Computed values

## NH3 adsorbed on Rh(111) precovered with 9.9 O per nm², 1.01 nm² cell
optB88-vdW//rev-vdW-DF2 results
remark: the same calculation in rev-vdW-DF2 missed its lab check on clean surfaces; the layer rearranges into a higher form than its reference, and a lower one may exist; the search may have missed a lower arrangement of the layer
chemisorption or physisorption energy (negative if bound): -1.21 eV
adsorption energy difference from the bare surface (positive if weaker): -0.08 eV

## AlMe2Cl adsorbed on GaN(10-10), with one NH2 on each top Ga and one H on each top N, undissociated, 1.01 molecules/nm²
ωB97M-V//r2SCAN+rVV10 results
remark: not checked against measurements; counts from the monomer, though the vapour can be largely dimers
E_slab+ads − E_slab − E_ads,free: -1.99 eV

## adsorbed F2 on alpha-quartz SiO2(0001), 9.7 geminal SiOH/nm², undissociated, 0.70 molecules/nm²
r2SCAN+rVV10 results
remark: this method missed its lab check; at best metastable, as a reacted form is lower in r2SCAN+rVV10
E_slab+ads − E_slab − E_ads,free: -0.19 eV

## AlCl3 on beta-Si3N4 (0001) having 6.0 OH/nm² plus 6.0 NH/nm², undissociated, 0.67 molecules/nm²
RPA@PBEsol//r2SCAN+rVV10 results
remark: not checked against measurements; counts from the monomer, though the vapour can be largely dimers; the surface is metastable, as it has a lower form; a bond of the surface opens
E_slab+ads − E_slab − E_ads,free: -2.03 eV

## Al(C2H5)I2 adsorbed on Al-terminated θ-CuAl2(001)
rev-vdW-DF2 results
remark: this method missed its lab check
chemisorption or physisorption energy (negative if bound): -1.99 eV
formation energy relative to Al(s), CH4(g), HI(g) and H2(g): -2.53 eV

## atomic O adsorbed on hydroxylated monoclinic ZrO2(-111), with 4.5 bridging OH per nm², coverage 0.75 per nm²
RPBE-D3//r2SCAN+rVV10 results
remark: not checked against measurements; a bond of the surface opens
E_slab+ads − E_slab − E_ads,free: -2.41 eV
ΔE_ads relative to ½ O2(g): 0.49 eV

## atomic fluorine adsorbate on unpassivated RuAl(110), coverage of 1.00 × 10¹⁴ cm⁻²
RPBE results
remark: the same calculation in r2SCAN+rVV10 missed its lab check
E_slab+ads − E_slab − E_ads,free: -4.26 eV
ΔE_ads relative to ½ F2(g): -3.27 eV

## MoF6 on NH-covered TiN(111) (θ = 1 ML NH, next-layer N sites), undissociated, 1.08 molecules/nm²
r2SCAN+rVV10 results
remark: not checked against measurements; an idealized termination
E_slab+ads − E_slab − E_ads,free: -2.10 eV

## SiMe2(NMe2)2 adsorbed on hydroxylated monoclinic HfO2(-111), with 2.3 terminal OH, 2.3 bridging OH and 2.3 H2O per nm², coverage 0.76 per nm², intact
r2SCAN+rVV10 results
remark: not checked against measurements
E_slab+ads − E_slab − E_ads,free: -0.92 eV

## HNMe2 adsorbed on hydroxylated bixbyite Y2O3(111), with 3.1 bridging OH per nm², undissociated, 0.52 molecules/nm²
rev-vdW-DF2//r2SCAN+rVV10 results
remark: not checked against measurements
E_slab+ads − E_slab − E_ads,free: -0.98 eV

## MoO2Cl2 over Ru(0001) partly covered by a (2×2) O adlayer of one-quarter monolayer in hcp threefold hollows, undissociated, 0.99 molecules/nm²
vdW-DF2 results
remark: not checked against measurements; at best metastable, as a reacted form is lower in r2SCAN+rVV10
E_slab+ads − E_slab − E_ads,free: -1.13 eV

## SiH3(NMe2) adsorbed on Si(111), with one CH3 on each top Si atom, coverage 0.87 per nm², intact
HSE06-D3//r2SCAN+rVV10 results
remark: not checked against measurements
E_slab+ads − E_slab − E_ads,free: -0.38 eV